Calculated properties

Crystal & Symmetry & System & Theory & Remark & Result \\
\hline
α-cristobalite SiO2(101) with 4.9 single silanols per nm² & - & band of the symmetric N-C stretch of CH3 bonded to N (one mode per cell) at the reacting site before the step O-Hf(C5H5)(NMe2)(OH)* + H2O → O-Hf(C5H5)(OH)2* + HNMe2 (earlier: HfCp(NMe2)3 binds at O-H and loses NMe2 as HNMe2, then H2O replaces the grafted group's NMe2 with OH, releasing HNMe2), 1.6 nm² cell & PBEsol & such values missed their lab check in r2SCAN+rVV10 & harmonic vibrational wavenumber ν̃ 957 cm-1 \\
rutile titanium dioxide & P4$_2$/mnm, #136 & Co at the Ti position, charge +1, spin 1, about C1 symmetry, nucleus: Co with 6 O at 1.81 to 1.92 Å, part of the defect, 1.81 Å from the atom with the most spin & r²SCAN on HSE06 geometries & this charge is never the stable one & Voronoi spin population of the atom 0.637 electrons \\
amorphous Nb2O5 & - & one H2O molecule, at one cell's bottleneck, centred 1.93 Å from the nearest atom of the undisturbed glass, closest contact H to O 1.69 Å & r²SCAN+rVV10 & not checked against measurements; a learned potential made the glass; for the intact gas, which may also react with the glass & gas permeation barrier, taken as the maximum insertion energy along the easiest path through the glass with respect to the free gas 0.08 eV; E$_a$ for diffusion (highest transition state on the easiest route through the glass vs. the most stable site) 1.40 eV; ZPE correction to the activation energy of permeation 0.11 eV \\
Cl at the Σ7 (0001) twist grain boundary in hcp Ru & - & 0.75 solute atoms per nm² & PBEsol & the same calculation in r2SCAN missed its lab check & most negative segregation energy among the sites, from the most stable site in bulk Ru (negative = attractive) -1.25 eV \\
bare Mo(110) & - & reaction RuCp2 → Ru(C5H5)* + C5H5* (dissociative adsorption), 1.12 nm² cell & r²SCAN+rVV10 & not checked against measurements & reaction energy at the most stable site found, from separated reactants to product -4.48 eV \\
reaction Al(dmap)I* → Al(dmap)* + I* on Al/Cu-terminated η2-CuAl(001) (axes b < c < a) & - & dmap: 1-dimethylamino-2-propoxide & harmonic transition-state theory on rev-vdW-DF2 & this method missed its lab check on barriers; the saddle has no imaginary mode on a rigid slab; a lower minimum than the products' lies just after the saddle & log₁₀(k_−1/s⁻¹), reverse step, per site with θ = 1 for each reacting adsorbate, T = 300 °C 10.2 \\
θ-aluminum oxide & - & N at the O position adjacent to N at the O position, charge -1, spin 1/2, on the O site with 3 Al at a mean 1.79 Å and the O site with 3 Al at a mean 1.79 Å, about C2h symmetry, nucleus: Al with 1 N at 1.85 Å and 5 O at 1.90 to 2.05 Å, 1.85 Å from the atom with the most spin, mean of 2 alike & HSE06 & this charge is never the stable one; the isotropic part lacks core polarization & principal ²⁷Al hyperfine coupling of smallest magnitude -19.3 MHz; intermediate-magnitude principal value of the ²⁷Al hyperfine tensor -19.5 MHz; largest-magnitude principal component of A(²⁷Al) -21.4 MHz \\
w-aluminum nitride & - & Ge at the Al position adjacent to a missing Al atom, charge -1, spin 1/2, about Cs symmetry, nucleus: N with 4 Al at 1.88 to 1.93 Å, 2.86 Å from the atom with the most spin, mean of 2 alike & DD-PBE0 on HSE06 geometries & - & a$_{iso}$(¹⁴N) 4.22 MHz; ¹⁴N dipolar HFCC A$_{dip}$ (A∥ = A$_{iso}$ + 2A_dip) 2.14 MHz; ¹⁴N nuclear quadrupole coupling constant 0.13 MHz; Voronoi spin population of the atom 0.037 electrons \\
Ge(100)-(2×1) with two H atoms per dimer, one at each end & - & Cl atom (in ClFH; bonded to H and F) of reacted ClF3 (split into ClF (on H) and 2 × F (on Ge)), adsorbed at an areal density of 0.78/nm² & r²SCAN on r²SCAN+rVV10 geometries & other products may be lower; less sure, as electrons probably drifted into a level that the hole pulls down & Q$_{Bader}$ of Cl (final state, incl. core-hole charge) 0.41 e; core-hole-induced increase in the adsorbate's Bader electron count (overestimates CT) 0.51 \\
Zn4SeS3 & P-43m & Si on S's site, an ordered alloy & DD-RSH-CAM & - & zero-phonon transition energy for hole capture by the q = -1 defect 2.22 eV; lattice relaxation energy for hole capture by the -1 charge state 0.50 eV; mean energy of the phonons coupled to hole capture by a centre of charge -1 23 meV; lower bound on the electron–phonon coupling strength (Huang–Rhys S) for hole capture at defect charge -1 21.3; classical barrier for nonradiative hole capture in charge state -1 1.51 eV; luminescence band maximum for radiative capture of a hole by the defect with charge -1 1.73 eV \\
HfO$_2$ (hafnia) & Pca2$_1$, #29 & Sc at the Hf position adjacent to Ta at the Hf position, charge +1, spin 1/2, about C1 symmetry, nucleus: O with 2 Hf at 2.02 to 2.12 Å and 1 Sc at 2.14 Å, 2.67 Å from the atom with the most spin & r²SCAN on HSE06 geometries & the electron may be partly the host's own; in a test radical the isotropic part was over 25% off the all-electron value & isotropic ¹⁷O hyperfine constant A$_{iso}$ -10.5 MHz; ¹⁷O dipolar hyperfine coupling T (A∥ = a$_{iso}$ + 2T) -11.6 MHz \\
N$_2$ interstitial in amorphous Ga-Zn oxide with a cation ratio of Ga:Zn = 2:1 & - & void-adjacent site where it sits as molecular N$_2$ in charge state 0, neither N bonded to a metal, E$_F$ at the CBM, relative to N$_2$ gas & HSE06 & a learned potential made the glass; not checked against measurements; without dispersion; one site in one model & ΔE$_f$ (charge 0) 1.04 eV \\
rock-salt lead selenide & Fm-3m, #225 & interstitial N atom & HSE06 & a lower state may be missing; a further charge may be stable; this method missed its lab check & highest stable defect charge state 0.00 e; lower end of the stable charge-state range -1 e \\
Ga-Zn-O in the amorphous phase (Ga:Zn at. ratio 5:1) & - & Ga atom (bonded to 4 O; 2.43 Å from the defect) at interstitial H (charge +1; as a hydroxyl; nearest metals Ga at 2.4 Å, Ga at 2.5 Å, Ga at 2.9 Å, Ga at 3.0 Å and Ga at 3.0 Å) & r2SCAN & not checked against measurements; a learned potential made the glass; without the cell's charged background, about 0.2 eV higher per unit of positive charge; with the core hole its sign may differ & initial-state ΔBE(Ga 1s) vs. the Ga mean in the defect-free film 0.05 eV; initial-state ΔBE(Ga 1s) vs. the same atom without the defect 0.33 eV \\
amorphous In-Zn oxide (In:Zn = 5:1) & - & In atom (bonded to 5 O; to 6 O without the defect; 2.71 Å from the defect) at an O vacancy with one H 3.7 Å away (charge -1; as H on metal; the missing O was bonded to 3 In; the metals nearest to the vacant site are In at 1.9 Å, In at 2.0 Å, In at 2.4 Å, In at 2.7 Å and Zn at 4.0 Å) & LAK on r²SCAN geometries & such values missed their lab check, which had only other elements; a learned potential made the glass; the structure isn't a minimum in HSE06; it may ionize in a larger cell; metals trap two of the electrons, and in HSE06 such forms are almost never as stable as charge +1 & quadrupole coupling constant C_Q of ¹¹⁵In 230 MHz \\
interstitial Hf in amorphous Ta$_{50}$C$_{25}$N$_{25}$ & - & largest interstitial voids as initial sites, relaxed, arithmetic mean over sites & RPBE on r²SCAN geometries & not checked against measurements; a learned potential made the glass & formation energy in the Hf-rich limit (bulk Hf reference) -0.87 eV \\
lone Ni adatom on free-standing phosphorene-like (puckered) monolayer SnS & - & - & r²SCAN+rVV10 with spin–orbit coupling & the same atoms are lower as another defect; an unsure charge correction; such values missed their lab check & (+2/+1) double donor level above the valence band -0.05 eV; (+2/+1) double donor level below the conduction band 1.84 eV; defect level ε(+2/+1) with respect to the vacuum level -5.02 eV \\
amorphous SiO$_2$ with an amorphous HfO$_2$ overlayer & - & Hf atom (bonded to 6 O at 2.01 to 2.21 Å; bonded to the added O; 1.4 Å into the amorphous HfO2 from the interface) at interstitial O (charge +2; 1.8 Å into the amorphous HfO2 from the interface) in a stack & HSE06 ΔSCF & atoms' shifts narrowly missed their lab check; one small model of the interface; includes a wider rearrangement of the stack; atoms move off their sites; the frozen core made Hf's shifts 21% too large in test molecules & Hf 4f binding energy shift with respect to the same atom without the defect 0.84 eV \\
amorphous In-Ga oxide (In:Ga = 2:1) & - & O atom (neighbours Ga at 1.99 Å (which has 4 O), In at 2.16 Å (5 O), In at 2.20 Å (5 O), In at 2.28 Å (4 O); 3.99 Å from the defect) at an O vacancy (charge 0; the missing O was bonded to 3 In; nearest metals In at 1.7 Å, In at 2.0 Å, In at 2.2 Å, In at 3.2 Å and In at 3.3 Å), 1 eV broadening, energy scale calibrated to ZnO's measured peak & r²SCAN with a full core hole & such values missed their lab check; a learned potential made the glass & onset energy of the oxygen K-edge NEXAFS spectrum at the 0.25 Mb level 531.68 eV; spectral centroid E$_c$ of the oxygen K-edge absorption in the range 528 to 548 eV 538.15 eV; location of the 1st of 3 maxima in the O K-edge absorption cross-section 533.9 eV; O K-edge XAS peak position (peak 2 of 3) 535.9 eV; energy position of peak 3 of 3 in the O K-edge absorption spectrum 540.2 eV \\
aqueous [La(C$_4$H$_3$O$_6$)(H$_2$O)$_6$] complex & - & tricapped trigonal prismatic, singlet, ligand bound by 1 alcohol O, 1 alcohol OH and 1 carboxyl O, protonated at coordinated alcohol O; ligand, in any protonation state: L-tartrate & B3LYP-D4/C-PCM with no outer waters & - & O–H bond length for the most positively charged H 0.970 angstrom; zero point energy E$_{ZP}$ 577.1 kJ/mol; lanthanum coordination number (CN) 9 \\
Cu2O & Pn-3m & Na on Cu's site next to Na on Cu's site, charge 0, atom: Na with 4 O at 2.19 to 2.44 Å, part of the defect & r²SCAN ΔSCF & such values missed their lab check, which had only other elements & Na 1s core-level binding energy shift relative to substitutional Na on the Cu site in charge state 0 -0.17 eV; initial-state Na 1s binding-energy shift with respect to the Na_Cu defect with charge 0 -0.35 eV; final-state relaxation contribution to the Na 1s BE shift (reference: Na on the Cu sublattice at charge 0) 0.18 eV \\
wurtzite-structure GaN containing 25 at.% zinc and 25 at.% tin relative to total cations & - & cell and ions relaxed to zero stress, single Ga$_{24}$Zn$_{12}$Sn$_{12}$N$_{48}$ SQS cell & r2SCAN & not checked against measurements; the gap is narrow, which makes responses unsure & piezoelectrically stiffened longitudinal sound velocity along the c axis 7.15 km s⁻¹ \\
β-ZrF4(100) with one added ZrF4 unit & - & reaction Zr* + 4 F* + 2 iPrOH(g) → ZrF2(OiPr)2(g) + 2 HF(g) at the added Zr atom (originally bonded to 6 F), 1.54 nm² cell & rev-vdW-DF2//r²SCAN+rVV10 & r2SCAN+rVV10 missed its lab check on which materials etch & overall energy of reaction per atom etched 2.05 eV \\
β-Si3N4(0001) with 6.0 NH2 and 6.0 NH per nm² & - & etch step (*N)2(*NH)Si(CF3) + HCl(g) → (*N)2(*NH)SiCl + CHF3(g) (HCl replacing CF3), 1.50 nm² cell & HSE06-D3(BJ)//r²SCAN+rVV10 with a ωB97M-V cluster correction & r2SCAN+rVV10 missed its lab check on barriers; a higher saddle may lie on the way & E(TS) − E(separated reactants) 2.25 eV \\
amorphous phase of In-Ga-Zn-O with 1:1:2 cation stoichiometry & - & O atom (bonded to 1 Ga and 2 Zn at 1.82 to 1.94 Å), undefected host, quenched structure no. 7 & LAK on r²SCAN geometries & such values missed their lab check; a learned potential made the glass & C_Q(¹⁷O) 5.03 MHz \\
acetylacetonate adlayer on the Al/Ru-terminated RuAl(110) slab & - & 1.77 nm² cell, acac: acetylacetonate & rev-vdW-DF2 & a forced packing, past saturation & φ (coverage 3.9 nm⁻²) 3.26 eV; mean atoms-in-molecules (Bader) net charge per adsorbate at 3.9 per square nanometre -1.41 e \\
gaseous CoCp(CO)(py) & - & name: carbonyl(cyclopentadienyl)(pyridine)cobalt & ωB97M-V//ωB97X-D3(BJ) & not checked against measurements; spin-contaminated & vertical photodetachment energy of the anion 0.80 eV \\
In-Ga-O in the amorphous phase (In:Ga at. ratio 1:5) & - & Ga atom (bonded to 4 O; 3.64 Å from the defect) at an O vacancy holding one H (charge +1; as H on metal; the missing O was bonded to 1 In and 2 Ga; nearest metals Ga at 1.9 Å, Ga at 2.1 Å, In at 2.2 Å, Ga at 3.6 Å and Ga at 3.6 Å) & HSE06 on r²SCAN geometries & such values missed their lab check; a learned potential made the glass & ⁷¹Ga quadrupole coupling C_Q (eQV_zz/h) 33.0 MHz \\
gallium diffusion in the Rh lattice & - & - & r2SCAN & this method missed its lab check & energy difference between substitutional Ga and the most stable state of Ga there 0.00 eV; substitutional gallium–rhodium vacancy pair energy relative to the most stable gallium state there 1.72 eV \\
Ti(CH$_3$)Cl$_3$/C54-TiSi$_2$(111) (Si termination, H precoverage 17.6 nm⁻²) & - & A = 1.36 nm² & rev-vdW-DF2 & this method missed its lab check on clean surfaces; the surface itself rearranges; the layer rearranges into a higher form than its reference, and a lower one may exist; it may split as it lands; an adsorbed state may be short-lived; the layer has a lower arrangement that the search missed; the search may have missed a lower arrangement of the layer; may include a further rebuilding of the surface & ΔΔE_ads vs. clean surface (positive = weaker binding) 0.37 eV \\
titanium occupying nickel sites at a Σ7 (321)/[-111] symmetrical tilt boundary in NiAl with the CsCl structure & - & GB solute coverage = 1.09 atoms nm⁻² & LAK + Landauer transport & the same calculation in r2SCAN missed its lab check on pure metals' clean boundaries; may not be converged & change in specific resistance relative to the clean grain boundary 0.184 fΩ m²; specific resistance 0.975 fΩ m²; mean reflection coefficient for electrons 50.4 %; area-normalised Landauer conductance, G/A 0.5171 ×10¹⁵ S/m² \\
an O vacancy with added S near the interface of nitrided SiO2 on the polar faces of 4H-SiC & - & 0.9 Å into the amorphous SiO2 from interface 1, the Si face, (0001), of 4H-SiC against nitrided SiO2 & HSE06 & one site in one model; not checked against measurements & binding energy of S relative to a free S atom (positive if bound), charge state 0 before and after binding 4.72 eV; S binding energy E$_B$ w.r.t. the free atom in the p-type limit (E$_F$ at the VBM of 4H-SiC, positive means bound) 4.23 eV; S binding energy E$_b$ (free-atom reference, positive if bound, E$_F$ at 4H-SiC midgap) 4.72 eV; energy released on binding a free S atom with the Fermi level at the bottom of the 4H-SiC conduction band 4.72 eV \\